Simulation summary

HgAg2GeSe2Te2 (Fmm2) was studied in PBEsol, where its calculated band gap equals 0.00 eV.
Within HSE06, CsRhS2 (R3m) is found to have a m_e* of 0.46 mₑ.
InSbF6 (C2/m) (-3% uniaxial strain parallel to [100]) was studied in PET-MAD-S 1.6 (machine-learned potential), where its volume per atom equals 17.2 Å³/atom.
TaCoNiAl (F-43m) was studied in HSE12s, where its lowest zone-centre optic mode frequency (negative when imaginary) equals 69.16 cm⁻¹.
K3Na2AuO2Te (P-4m2) (-1% biaxial strain in the (001) plane) was studied in LDA, where its calculated band gap equals 1.43 eV.
SrPtPb (P63/mmc) was studied in SCAN+rVV10, where its DOS near E_F (about ±0.2 eV) equals 0.449 states/eV per atom.
MgGe2Sn2O5 (Cm) was studied in PBEsol, where its volume per atom equals 16.1 Å³/atom.
Within r²SCAN, α-PbO2-type tin dioxide ((100)-plane biaxial strain: -1.5%) is found to have a distance from tin to the furthest atom in its first coordination sphere of 2.109 Å and an out-of-plane strain normal to (100) of 1.756 %.